First-principles data

Compound, Symmetry, Method, Average volume per atom [Å³ per atom]
SrMgAu5, I-4m2, PET-OMAD-S (machine-learned potential), 19
V2Pd3, P2_1/m, DFT (PBEsol), 14